- Hf diffusion along the Σ11 (113)[1-10] symmetric tilt grain boundary in fcc Ir: RPBE (remark: the same calculation in r2SCAN missed its lab check) energy of the substitutional Hf above the most stable state of Hf there 0.00 eV, energy of the pair of substitutional Hf and a vacancy on Ir sites above the most stable state of Hf there 0.75 eV